Simulation summary

| Formula | Symmetry | Theory | Result |
|---|---|---|---|
| Al$_6$Rh$_7$ | R-3m | r2SCAN | net magnetic moment 0.00 μB/atom |
| U2AsSe | C2/c | r2SCAN+rVV10 | density 10.48 g/cm³; energy above competing phases 0 meV/atom; cohesive energy 5.74 eV/atom; states at Fermi level 0.67 per eV per atom |
| EuAcO3 | Pnma | r2SCAN | volume 16.7 Å³/atom |
| MnHfP | Pnma | PBE | self-consistent anisotropy field in PBE 0.70 T; self-consistent magnetic hardness κ in PBE 0.79; self-consistent bound on the energy product in PBE 55 kJ/m³; magnetisation μ0M in PBE 0.53 T |